DFT results

Calculations on ordered Sc₀.₅Al₀.₂₅Ga₀.₂₅N (P2/m) (superlattice period 2 + 2) with PBEsol yield an electron effective mass of 0.37 m_e.
With MACE-MPA-0+D3(BJ) (machine-learned potential), we obtain for 3R-molybdenum diselenide a volume of 20 Å³/atom.
Calculations on Heusler Co₂MnTi with r2SCAN (remark: doubtful) yield a magnetic moment of 1.3 μB/atom.
Calculations on FeCoPtNi (P4/mmm) with PET-OMat-S (machine-learned potential) yield an elastic constant C44 of 132.5 GPa, a Poisson's ratio (Hill average) of 0.291, a longitudinal speed of sound in a polycrystal of 5.015 km/s, a transverse speed of sound in a polycrystal of 2.723 km/s and an elastic Debye temperature of 390.9 K.
Calculations on SnPbSTe (Pm) (superlattice period 1 + 1) with MACE-MPA-0 (machine-learned potential) yield a bulk modulus of 24 GPa.
Calculations on a 2D sheet of ordered In₀.₅Ga₀.₅Se₀.₅Te₀.₅ (two monolayers stacked with a 180° twist, selenium over hollow sites) with PBE+D3(BJ) (remark: doubtful) yield an ionization potential of 4.8 eV.
Calculations on CsCl-type CsBr (Pm-3m) with PBEsol yield an electron effective mass of 0.29 m_e.
With PET-MAD-S 1.6 (machine-learned potential), we obtain for WGaB (Cmcm) a formation energy of -0.2 eV/atom.
With SevenNet-l3i5 (machine-learned potential), we obtain for ordered Sn₀.₅Si₀.₅O₂ (F4̄3m) a volume of 23 Å³/atom.
With TPSS, we obtain for ordered Mo₀.₅W₀.₅GeSi (P4mm) (superlattice period 1 + 1) (remark: doubtful: it includes the strain energy of another functional's geometry) a formation energy of -0.3 eV/atom.
Calculations on a 2D sheet of MoSTe (bilayer, 0° twist, S atop Mo) with HSE06 (remark: doubtful) yield an ionization potential of 3.6 eV.
Calculations on a 2D sheet of Zn₂PBr (bilayer, 0° twist, Br atop Zn) with PBE+D3(BJ) (remark: doubtful) yield an ionization potential of 4.1 eV.
Calculations on WSiGe (Pmmn) (superlattice period 2 + 2) with SevenNet-0 (machine-learned potential) yield a formation energy of -0.2 eV/atom.
With PBE, we obtain for TiWAl₄ (F4̄3m) a density of states within about 0.4 eV of the Fermi level of 0.714 states/eV per atom.
Calculations on HfZrSO (P3m1) (superlattice period 1 + 1) with r2SCAN yield a formation energy of -2.1 eV/atom.
With r2SCAN, we obtain for a 2D sheet of WTe₂ (tungsten telluride) (two monolayers stacked with a 180° twist, tellurium over hollow sites) an ionization potential of 4.8 eV.
With SevenNet-l3i5 (machine-learned potential), we obtain for FeNiB₂ (Amm2) a volume of 8 Å³/atom.
Calculations on Mg4S2TeSe (R3m) (1 + 1 superlattice) with PBEsol+D3 yield a hole mass (harmonic mean over directions) of 0.455 m_e.
Calculations on SrSe₂ (I4/mmm) with GLLB-SC yield a hole mass (harmonic mean over directions) of 0.844 m_e.
With HSE06, we obtain for WZ aluminum arsenide a calculated band gap of 2.4 eV. As measured, AlAs (zincblende, F-43m) has a band gap of 2.15 eV (300 K, indirect, excitonic gap, photoluminescence).
Calculations on Pb₄GeCSn₂ (P3m1) (superlattice period 1 + 1) with r2SCAN yield a density of 7.534 g/cm³, a mean distance to the nearest neighbour of 2.589 Å, a lattice constant a of 4.398 Å, a lattice constant c of 15.14 Å, a mean distance from Ge to its 4 nearest neighbours of 2.698 Å and a mean distance from C to its 4 nearest neighbours of 2.487 Å.
With PET-OMat-S (machine-learned potential), we obtain for GaAlNAs (P3m1) a formation energy of -0.3 eV/atom.
Calculations on Ag₂In₅Sn (P4mm) with PET-MAD-S 1.6 (machine-learned potential) yield a formation energy of 0.0 eV/atom.
With PBEsol, we obtain for NbMoTiVSi4 (Pmm2) (1 + 1 superlattice) a calculated band gap of 0.0 eV.